We ran GGA-PBE on In2Sc3N5 (Immm) and found that its electron band mass is 0.30 m₀.
We ran GFN1-xTB (tight binding) on HfSi5N8 (I-4) and found that its electron band mass is 4.35 m₀.
When TlKCl2 (P-3m1) (on the lattice of KTlBr2) is calculated with PW91, the electron band mass is 0.48 m₀.
We ran GGA-PBEsol on TaScSn2O6 (P4/mmm) and found that its electron band mass is 0.24 m₀.
We ran GLLB-SC on Sn2CdGeO4 (Cm) and found that its electron band mass is 0.70 m₀.
When ZnHgS2 (P3m1) is calculated with mBJ, the electron band mass is 0.20 m₀.
When AuAgS (Cmcm) is calculated with DFT-LDA (remark: doubtful: the gap is so narrow that the bands may be inverted), the electron band mass is 0.07 m₀.
We ran rev-vdW-DF2 on AlBP2 (Pmm2) and found that its electron band mass is 0.43 m₀.
We ran LAK on Sr2CaTi3O9 (P4/mmm) (at 6 GPa) and found that its electron band mass is 0.60 m₀.
When B6N5As (R32) is calculated with DFT-LDA (remark: doubtful), the electron band mass is 0.71 m₀.
We ran SCAN on Al2GaAs3 (I-4m2) (+2% biaxial strain in the (110) plane) and found that its electron band mass is 0.10 m₀.
We ran BLYP+U on HfCe2O6 (P-3m1) (remark: doubtful) and found that its electron band mass is 4.55 m₀.
We ran GGA-PBE on Sc7InN8 (C2/m) and found that its electron band mass is 0.33 m₀.
We ran RPBE on HfZrO4 (Pc) and found that its electron band mass is 1.44 m₀.
We ran DFT-LDA on 2H-MoTe2 (P63/mmc) and found that its electron band mass is 0.43 m₀.
We ran r2SCAN meta-GGA on Li2AsPS6 (Cm) (+2% biaxial strain in the (100) plane) and found that its electron band mass is 2.22 m₀.
We ran GLLB-SC on Cu2CsI3 (Cmcm) and found that its electron band mass is 0.33 m₀.
Experiment gives unstrained ZnGaInO4 (amorphous) an electron mass of 0.34 m_e. We ran RPBE on ZnGaInO4 (R3m) (+1.6% biaxial strain in the (0001) plane, other dimensions held) and found that its electron band mass is 0.18 m₀.
We ran GGA-PBE on KO4I (F-43m) and found that its electron band mass is 0.61 m₀.
We ran GGA-PBEsol on melilite-type MgSr2Ge2O7 (+1% uniaxial strain along [001], other dimensions held) and found that its electron band mass is 0.40 m₀.
We ran GGA-PBE on Zn2CdMg3Te6 (Pm) and found that its electron band mass is 0.11 m₀.
When Zr2LaNaO6 (I-42m) (-1.5% biaxial strain in the (001) plane) is calculated with GGA-PBE (remark: doubtful), the electron band mass is 1.27 m₀.
We ran GGA-PBEsol on LiInSi2O6 (Pmm2) and found that its electron band mass is 0.42 m₀.
When Al4PAs3 (Pmm2) (+2% biaxial strain in the (001) plane) is calculated with GGA-PBEsol, the electron band mass is 0.33 m₀.
We ran DFT-LDA on ScY2Ba4SbSe10 (Cm) and found that its electron band mass is 0.48 m₀.
When Cu6Na3K3As4 (Cm) (-0.75% biaxial strain in the (001) plane) is calculated with GGA-PBEsol (remark: doubtful), the electron band mass is 0.32 m₀.
When MoSeTe (P-6m2) is calculated with DFT-LDA, the electron band mass is 0.73 m₀.
When SnGeO4 (Cmmm) (-3% biaxial strain in the (010) plane) is calculated with GGA-PBEsol, the electron band mass is 0.21 m₀.
When AlTaC2 (P63mc) is calculated with GGA-PBEsol, the electron band mass is 0.44 m₀.
We ran DFT-LDA on ZnLaPO (P4/nmm) (+1% biaxial strain in the (100) plane) and found that its electron band mass is 0.25 m₀.
We ran r2SCAN meta-GGA on SnHgS2 (R3m) and found that its electron band mass is 0.59 m₀.
In the lab, unstrained TiO2 (anatase, I41/amd) shows an electron mass of 1 m_e (smallest effective mass, slightly oxygen-deficient). When bronze-phase TiO2 (+0.8% biaxial strain in the (001) plane) is calculated with DFT-LDA, the electron band mass is 2.04 m₀.